CaPt5 (space group P6/mmm), -1% biaxial strain in the (11-20) plane / DFT (PBEsol) / DOS within ~0.2 eV of EF: 0.560 states/eV per atom / elastic strain energy: 4.181 meV atom⁻¹ / mean biaxial stress (tension positive): -3.631 GPa
ZrPbPBr, sheet, +0.8% biaxial strain in its plane / DFT (PBE) / DOS within ~0.2 eV of EF: 0.400 states/eV per atom / elastic strain energy: 1.008 meV atom⁻¹ / mean in-plane 2D stress (positive = tensile): 0.690 N/m
rhombohedral lead zinc telluride PbZnTe2 (space group R-3m, No. 166), at 3 GPa / DFT-LDA / DOS within ~0.2 eV of EF: 0.204 states/eV per atom / average band velocity magnitude at EF: 6.578 10⁵ m/s
tetragonal Ag-Zn-Al compound Ag6ZnAl (space group P4/mmm, No. 123) / DFT (PBE) (remark: doubtful: the k-mesh, or the interpolation on it, may be too coarse) / DOS within ~0.2 eV of EF: 0.310 states/eV per atom